Simulation summary

Q: What does r2SCAN give for Mg₂PtSn₂ (space group C2/m)?
A: The mean interband ε″ (800–2500 nm) is 26.

Task: estimate the r2SCAN result for TbPO4 (space group I41/amd).
Answer: B/G 2.38, longitudinal speed of sound 6.43 km/s, transverse elastic wave velocity vt 3.34 km/s, vm 3.73 km/s, Debye temperature 484 K and minimum lattice thermal conductivity 1.4 W m⁻¹ K⁻¹

Task: estimate the r2SCAN+rVV10 result for Ca₈BiSb₅ (space group I4̄).
Answer: DOS at EF 0.69 per eV per atom

Task: estimate the r2SCAN result for K₂BaPuO₆ (space group P2₁/c).
Answer: absolute value of the nuclear quadrupole coupling constant of barium 23.5 MHz and highest Ba NQR frequency 12.7 MHz